1. Pu(HPO3)2 [P-3m1]: HSE06 hybrid DFT calculated energy gap 3.47 eV
2. YFeGe2O7 [C2/m]: HSE06 hybrid DFT calculated energy gap 4.18 eV
3. CaAuIn [Pnma]: r2SCAN meta-GGA calculated energy gap 0.00 eV
4. Ba2Ag4Au3In [P-4m2]: r2SCAN meta-GGA calculated energy gap 0.00 eV
5. Pd7InSe2 [I4/mmm]: r2SCAN meta-GGA calculated energy gap 0.00 eV
6. C14H13BClF2N3O [P-1]: HSE06 hybrid DFT calculated energy gap 2.21 eV
7. PdPt2Te2 [P-1]: HSE06 hybrid DFT calculated energy gap 0.00 eV
8. BaSnTe2 [P4/mmm]: r2SCAN+rVV10 calculated energy gap 0.78 eV
9. Na2Cu2B12O21 [C2/c]: r2SCAN meta-GGA calculated energy gap 2.05 eV
10. FePO4 [Pc]: HSE06 hybrid DFT calculated energy gap 4.37 eV
11. ordered Rb0.5K0.5ZnSb [P-3m1]: r2SCAN+rVV10 calculated energy gap 1.00 eV
12. LiNpBe2H8 [P-3m1]: HSE06 hybrid DFT calculated energy gap 2.53 eV
13. IrWO6 [P21/c]: HSE06 hybrid DFT calculated energy gap 0.00 eV
14. BaZr2F11 [Ibam]: HSE06 hybrid DFT calculated energy gap 0.00 eV
15. Na4BiIn3S8 [R-3m]: r2SCAN meta-GGA calculated energy gap 1.64 eV
16. mullite-type Bi2Fe4O9: HSE06 hybrid DFT calculated energy gap 3.59 eV [experiment: optical gap 2.13 eV (mullite-type, powder, direct transition, calcined above 873 K, diffuse reflectance)]
17. Mn3FeAsP3 [Pm]: HSE06 hybrid DFT calculated energy gap 0.00 eV
18. Ba3(CO3)Cl4 [Pnma]: HSE06 hybrid DFT calculated energy gap 6.51 eV
19. CsLiCl2 [P4/nmm]: HSE06 hybrid DFT calculated energy gap 6.64 eV
20. LaMoB4 [Pbam]: HSE06 hybrid DFT calculated energy gap 0.47 eV
21. LiCuAu2 [P4/mmm]: HSE06 hybrid DFT calculated energy gap 0.00 eV
22. Mg3Ni4P4 [Immm]: r2SCAN meta-GGA calculated energy gap 0.00 eV
23. Sr4PdO6 [R-3c]: GW (G0W0 from r2SCAN) calculated energy gap 3.71 eV
24. KLiPO3F·H2O [P21/c]: HSE06 hybrid DFT calculated energy gap 7.00 eV